First-principles data

When a (101)-oriented Ti5AlPb2 surface (I4/mcm) (4.6 Å thick film) is calculated with r²SCAN, the N(E) within ~0.2 eV of EF is 1.282 states/eV per atom.